half-Heusler MgNiSb
functional: DFT (r2SCAN)
formation enthalpy: -0.44 eV/atom

orthorhombic YMoO₃ (Pnma)
functional: DFT (r2SCAN)
bulk modulus K: 191 GPa